rhombohedral Au$_2$Zn$_3$ [R-3m, #166], constrained to the Pd$_2$Zn$_3$ lattice by DFT-r2SCAN → calculated bandgap energy 0.0 eV